Simulation summary

Task: estimate the vdW-DF-cx result for rhombohedral Rh3Te8 in R-3.
Answer: density of states within about 0.4 eV of the Fermi level 0.361 states/eV per atom